{"formula": "AgInSn", "sg": "P2/m", "xc": "BEEF-vdW", "E_f [eV per atom]": 0.0}
{"formula": "Ta₂MoNi", "sg": "P4/mmm", "xc": "optB88-vdW", "remark": "doubtful: it includes the strain energy of another functional's geometry", "E_f [eV per atom]": -0.2}
{"formula": "MgBeSe₂", "sg": "I4̄2d", "xc": "SG4", "E_f [eV per atom]": -0.9}
{"formula": "Mg2Si2P3Bi", "sg": "C2", "xc": "PBEsol", "E_f [eV per atom]": -0.2}
{"formula": "KZn₂Cd₂As₃", "sg": "R3̄m", "xc": "SevenNet-l3i5 (machine-learned potential)", "E_f [eV per atom]": -0.2}
{"formula": "Zn7Se2Te5", "sg": "C2/m", "xc": "MACE-MPA-0 (machine-learned potential)", "E_f [eV per atom]": -0.3}
{"formula": "VMoS₄", "sg": "Amm2", "xc": "LDA", "remark": "doubtful: it includes the strain energy of another functional's geometry", "E_f [eV per atom]": -1.1}
{"formula": "antifluorite Mg₂Si", "xc": "r2SCAN+D3(BJ)", "E_f [eV per atom]": -0.2, "experiment": "formation enthalpy -63.59 kJ/mol, or -0.2197 eV/atom (cubic)"}